the reaction Mo(NH3)F2* → MoF2* + NH3* on Mo/N-terminated β-Mo2N(001) by r²SCAN+rVV10//rev-vdW-DF2 (remark: the same calculation in rev-vdW-DF2 missed its lab check) -> reaction barrier measured from the adsorbed reactant 0.72 eV
Ti(NH2)Cl3* dissociation to Ti(NH2)Cl2* + Cl* on the TiN(100) surface exposing both N and Ti by rev-vdW-DF2 (remark: this method missed its lab check) -> reaction barrier measured from the adsorbed reactant 1.16 eV
*CH2CO → *CH2C + *O over Rh(211) by r²SCAN+rVV10//rev-vdW-DF2 (remark: the same calculation in rev-vdW-DF2 missed its lab check; the slab's lower magnetic state isn't used) -> reaction barrier measured from the adsorbed reactant 0.64 eV, energy of the activated complex relative to the reactant in the gas phase -1.84 eV
CH3CH* → CH3C* + H* on Si-terminated HfSi(210) (b < c < a) by rev-vdW-DF2 (remark: this method missed its lab check) -> reaction barrier measured from the adsorbed reactant 1.05 eV
dissociation of adsorbed Al(CH3)F2 into adsorbed AlF2 and CH3 on the Al-terminated Al3Ti(110) surface by rev-vdW-DF2 (remark: this method missed its lab check; the top lies below the separated reactants or products) -> reaction barrier measured from the adsorbed reactant 0.51 eV, energy of the activated complex relative to the reactant in the gas phase -1.34 eV
CH3CCH* dissociation to CH2CCH* + H* on the Al3Sc(111) surface exposing both Al and Sc by RPBE//rev-vdW-DF2 -> reaction barrier measured from the adsorbed reactant 1.21 eV, energy of the activated complex relative to the reactant in the gas phase -0.22 eV
the reaction CHCHCC* → CHCCC* + H* on Al-terminated Al3Ta(110) by rev-vdW-DF2 (remark: this method missed its lab check; the surface itself rearranges) -> reaction barrier measured from the adsorbed reactant 2.00 eV
*HN(CH3)2 → *N(CH3)2 + *H over Mo(110) by optB88-vdW//rev-vdW-DF2 (remark: the same calculation in rev-vdW-DF2 missed its lab check) -> reaction barrier measured from the adsorbed reactant 0.89 eV, energy of the activated complex relative to the reactant in the gas phase -0.46 eV
cyclo[C(CH2CH3)CH2CH2CH2CH2]_ads → cyclo[C(CH2CH3)CH2CH2CH2CH]_ads + H_ads at the ruthenium (10-15) surface by optB88-vdW//rev-vdW-DF2 (remark: the same calculation in rev-vdW-DF2 missed its lab check) -> reaction barrier measured from the adsorbed reactant 0.07 eV
reaction cyclo[C(CH2CH3)CH2CH2CHCH]* → EtCpH* + H* on Ni/Si-terminated NiSi(111), EtCpH: 1-ethylcyclopentadiene by rev-vdW-DF2 (remark: this method missed its lab check) -> reaction barrier measured from the adsorbed reactant 1.26 eV
the reaction cyclo[CH(SiI2)CHCHCHCH]* → cyclo[CH(SiI)CHCHCHCH]* + I* on Si-terminated NbSi2(10-12) by optB88-vdW//rev-vdW-DF2 (remark: the same calculation in rev-vdW-DF2 missed its lab check; a bond is so stretched that an adsorbate may be little more than its pieces) -> reaction barrier measured from the adsorbed reactant 0.15 eV
the reaction CHNH2* → NH2* + CH* on Al/Ni-terminated NiAl(110) by RPBE//rev-vdW-DF2 -> reaction barrier measured from the adsorbed reactant 0.84 eV
the reaction SiHOC(CH3)(CHC(CH3)(O))* → SiOC(CH3)(CHC(CH3)(O))* + H* on Ru/Si-terminated CsCl-type RuSi(110) by optB88-vdW//rev-vdW-DF2 (remark: the same calculation in rev-vdW-DF2 missed its lab check) -> reaction barrier measured from the adsorbed reactant 0.97 eV
the reaction SiCl2CH3* → CH3* + SiCl2* on Si-terminated hexagonal MoSi2(10-11) by optB88-vdW//rev-vdW-DF2 (remark: the same calculation in rev-vdW-DF2 missed its lab check) -> reaction barrier measured from the adsorbed reactant 0.73 eV
reaction Ir(acac)3* → Ir(CH3C(O)CC(CH3)O)(acac)2* + H* on Ir(111) precovered with 1.2 acac per nm², 1.61 nm² cell, acac: acetylacetonate by rev-vdW-DF2 (remark: this method missed its lab check on clean surfaces' barriers) -> reaction barrier measured from the adsorbed reactant 0.30 eV, change in apparent activation energy relative to the clean surface, both measured from the gas phase 0.34 eV
surface decomposition of CH2CHCH* to CHCHCH* + H* on the Al termination of θ-CuAl2(001) by optB88-vdW//rev-vdW-DF2 (remark: the same calculation in rev-vdW-DF2 missed its lab check) -> reaction barrier measured from the adsorbed reactant 1.02 eV
H abstraction from adsorbed cyclo[CH(SiH3)CHCHCHCH] giving adsorbed cyclo[CH(SiH2)CHCHCHCH] and adsorbed H on Ni-terminated δ-Ni2Si(100) (b < a < c setting) by r²SCAN+rVV10//rev-vdW-DF2 (remark: the same calculation in rev-vdW-DF2 missed its lab check; it probably has a faster way to split) -> reaction barrier measured from the adsorbed reactant 0.01 eV, energy of the activated complex relative to the reactant in the gas phase -3.47 eV
reaction TiCpCl3* → Ti(cyclo[CCHCHCHCH])Cl3* + H* on Si-terminated C54-TiSi2(111) precovered with 8.8 Cl per nm², in-plane cell area 1.36 nm² by r²SCAN+rVV10//rev-vdW-DF2 (remark: the same calculation in rev-vdW-DF2 missed its lab check on clean surfaces' barriers; the surface itself rearranges; the layer rearranges into a lower form than its reference; the barrier may be too high, as the path starts above the reactants' lowest state; counts from the reactant's rearranged layer; the top may be too high, as its layer is in a higher form than the reactant's; the search may have missed a lower arrangement of the layer; may include a further rebuilding of the surface) -> reaction barrier measured from the adsorbed reactant 2.76 eV
surface decomposition of SiF3I* to SiF3* + I* on the Si termination of TaSi2(10-12) by r²SCAN+rVV10//rev-vdW-DF2 (remark: the same calculation in rev-vdW-DF2 missed its lab check) -> reaction barrier measured from the adsorbed reactant 0.29 eV, energy of the activated complex relative to the reactant in the gas phase -0.08 eV
reaction cyclo[C(CH2CH3)CH2CH2CHCH]* → EtCpH* + H* on Al/Co-terminated CoAl(110), EtCpH: 1-ethylcyclopentadiene by optB88-vdW//rev-vdW-DF2 (remark: the same calculation in rev-vdW-DF2 missed its lab check) -> reaction barrier measured from the adsorbed reactant 0.55 eV
*CH3N(CH2)CH3 → *CH3N(CH2)CH2 + *H over Ni(111) by optB88-vdW//rev-vdW-DF2 (remark: the same calculation in rev-vdW-DF2 missed its lab check) -> reaction barrier measured from the adsorbed reactant 0.90 eV
CHOH* → CH* + OH* on Co/Si-terminated CoSi(100) by optB88-vdW//rev-vdW-DF2 (remark: the same calculation in rev-vdW-DF2 missed its lab check) -> reaction barrier measured from the adsorbed reactant 0.74 eV
the reaction AlH2Cl* → AlH2* + Cl* on Al/Rh-terminated RhAl(110) by RPBE//rev-vdW-DF2 -> reaction barrier measured from the adsorbed reactant 0.85 eV, energy of the activated complex relative to the reactant in the gas phase -1.73 eV
reaction AlCpI* → Al(Cp)* + I* on Al-terminated γ-TiAl(110) by r²SCAN+rVV10//rev-vdW-DF2 (remark: the same calculation in rev-vdW-DF2 missed its lab check; the slab's lower magnetic state isn't used) -> reaction barrier measured from the adsorbed reactant 0.09 eV